Computed values

According to r²SCAN+rVV10//rev-vdW-DF2, atomic N adlayer on Si-terminated CoSi2(111) (slab cell with a surface area of 1.12 nm²) (remark: not checked against measurements; the surface itself rearranges; lies above a mixture of thinner and denser layers in rev-vdW-DF2; may be too high, as it was run without spin; may be far too high, as forms that rebuild the surface were set aside) has a mean energy of formation per adsorbate from N2(g) at 8.1 per nm² of -0.08 eV. According to rev-vdW-DF2, atomic O adlayer on Si-terminated NiSi2(111) (slab cell with a surface area of 1.15 nm²) (remark: not checked against measurements; the surface itself rearranges; lies above a mixture of thinner and denser layers in rev-vdW-DF2; may be far too high, as forms that rebuild the surface were set aside) has a mean energy of formation per adsorbate from O2(g) at 10.4 per nm² of -2.86 eV. At the optB88-vdW//rev-vdW-DF2 level, acetylacetonate adsorbates on ruthenium (10-15) (1.35 nm² cell, acac: acetylacetonate) (remark: not checked against measurements; a forced packing, past saturation) shows an E_f/adsorbate (mean) at 5.2 per nm², gas references CH4, H2O and H2 of 4.39 eV. According to rev-vdW-DF2, an adlayer of TiCp on Si-terminated C54-TiSi2(111) (1.82 nm² cell) (remark: not checked against measurements; the surface itself rearranges; a forced packing, past saturation; the program warned about an electronic state) has a mean reaction energy per adsorbate for forming the adlayer from Ti(s), CH4(g) and H2(g), at 5.0 nm⁻² of 4.65 eV. At the optB88-vdW//rev-vdW-DF2 level, CH2CHCH2 adlayer on the Co/Si-terminated CoSi(100) surface (slab cell with a surface area of 1.17 nm²) (remark: not checked against measurements) shows a mean formation energy per adsorbate at 6.8 per nm², against CH4(g) and H2(g) of 3.01 eV. According to rev-vdW-DF2, atomic C adlayer on Ir(211) (slab cell with a surface area of 1.09 nm²) (remark: the surface itself rearranges; at best metastable in rev-vdW-DF2; lies above a mixture of thinner and denser layers in rev-vdW-DF2; may be far too high, as forms that rebuild the surface were set aside) has a mean formation energy per adsorbate at 12.8 per nm², against CH4(g) and H2(g) of 2.04 eV. At the r²SCAN+rVV10//rev-vdW-DF2 level, HfN(100) slab with Hf/N termination and an adsorbed layer of Hf atoms (slab cell with a surface area of 1.03 nm²) (remark: not checked against measurements; the program warned about an electronic state; may be too high, as it was run without spin) shows an E_f per adsorbate at 12.7 nm⁻² (average, referenced to bulk Hf) of 0.23 eV. According to RPBE//rev-vdW-DF2, adsorbed SiF on Si-terminated IrSi(011), with lattice axes ordered b < a < c (slab cell with a surface area of 1.57 nm²) (remark: not checked against measurements) has an E_f/adsorbate (mean) at 0.6 per nm², gas references HF, SiH4 and H2 of -1.80 eV, an E_f/adsorbate (mean) at 2.5 per nm², gas references HF, SiH4 and H2 of -1.97 eV, an E_f/adsorbate (mean) at 5.1 per nm², gas references HF, SiH4 and H2 of -1.88 eV, an E_f/adsorbate (mean) at 5.7 per nm², gas references HF, SiH4 and H2 of -1.75 eV, an E_f/adsorbate (mean) at 6.4 per nm², gas references HF, SiH4 and H2 of -1.64 eV and an E_f/adsorbate (mean) at 7.6 per nm², gas references HF, SiH4 and H2 of -1.40 eV.